Computed values

GeBiInS4 (No. 160); rev-vdW-DF2; ρ_calc 5.375 g/cm^3; average distance from each atom to its closest neighbor 2.631 Å; lattice constant a 3.882 Å; lattice parameter c 37.26 Å; average distance from the In site to its 6 nearest neighbors 2.682 Å